Simulation summary

monoclinic HfS3 in P21/m, no. 11
functional: MACE-MPA-0+D3(BJ) (machine-learned potential)
average volume per atom: 20 Å³/atom

tetragonal VPd2Zn in P4/mmm, no. 123
functional: BLYP
density of states N(E) averaged over approximately E_F ± 0.2 eV: 0.749 states/eV per atom
Fermi-surface average of v_F: 3.559 10⁵ m/s

monoclinic Hg2Cd2Se3Te in Pm, no. 6, biaxially strained by +0.75% in the (100) plane
functional: PET-OMAD-S+D3(BJ) (machine-learned potential)
remark: without LO-TO splitting
highest Γ-point phonon frequency: 196 cm^-1

orthorhombic Sr2Ag3 in Immm, no. 71
functional: HSE06
remark: doubtful: it relaxed to a cell whose proportions differ from the given one's by over 8%
density of states N(E) averaged over approximately E_F ± 0.2 eV: 0.377 states/eV per atom

tetragonal AgAu2PS4 in I-42m, no. 121
functional: r2SCAN
min. optical phonon freq. at Γ (imag. as negative): -49.52 cm^-1

Fe6Al3VSi2 in Cmmm
functional: r2SCAN
density of states N(E) averaged over approximately E_F ± 0.4 eV: 0.697 states/eV per atom

tetragonal Cs2YbCl4 in I4/mmm, no. 139, biaxially strained by +0.75% in the (001) plane
functional: PBEsol
average volume per atom: 34 Å³/atom

trigonal AlVW in P3m1, no. 156
functional: MACE-MPA-0 (machine-learned potential)
elastic stiffness coefficient c44: 59.57 GPa
VRH Poisson's ratio: 0.341
longitudinal sound velocity v_l (polycrystalline): 5.705 km s⁻¹
polycrystalline shear wave velocity: 2.801 km s⁻¹
Debye temperature Θ_D from the average sound velocity: 382.4 K